CaHfZrIr2 (space group I-4m2) by r2SCAN meta-GGA => DOS near E_F (about ±0.4 eV) 0.612 states/eV per atom, mixing energy relative to CaHf2Ir2 and CaZr2Ir2 in the I4/mmm structure 2.215 meV atom⁻¹
In2ZrF6 (space group No. 12) by r2SCAN meta-GGA => hole conductivity effective mass (directional harmonic mean) 0.953 m_0
BaH4O2Br2 (space group No. 15), V_H^0 (site 1 of 2), 36-atom supercell by r²SCAN+D3(BJ) => calculated max. energy gap near E_F 3.856 eV, calculated E_LUMO − E_HOMO 1.369 eV
FeCo2Pt3Ni2 (space group No. 99), (110) slab, 5.7 Å thick film by GGA-PBEsol => net spin moment 1.2 μB per atom
ScSCl (space group No. 59) by rev-vdW-DF2 => volume 23 Å³/atom
Cu5CoPt2Ni6 (space group Cm) by PET-OMat-S (machine-learned potential) => K_0 179 GPa
Ca2ScPd3, (101) film, about 10 Å thick (on the ordered crystal's own axes) by HSE06 hybrid DFT => vacuum work function 3.3 eV
CaNi4O8 (space group No. 166), Sn_Ni (site 1 of 2), substitution level 1/8 by vdW-DF-cx => DOS near E_F (about ±0.4 eV) 0.517 states/eV per atom, spin polarization near the Fermi level 38.35 %, net spin magnetization integrated over the cell 3.779 μB, maximum site-projected spin moment 1.298 μB
Zr3TaSe8 (space group No. 166), 2D sheet, thickness 1 layer by r²SCAN+D3(BJ) => DOS near E_F (about ±0.2 eV) 0.373 states/eV per atom
Cu3AsSe4 (space group No. 31), (110) slab, 10.1 Å thick film by DFT-LDA => vacuum work function 5.5 eV
BiSb2GaSe6 (space group Cm), sheet, 3 layers by HSEsol+SOC (remark: doubtful) => E_vac − E_CBM 5.1 eV
FePt3Ni4 (space group No. 71), (010) slab, 3.7 Å thick film by HSE06 hybrid DFT (remark: doubtful: it includes the strain energy of another functional's geometry) => γ_surf 1.9 J/m2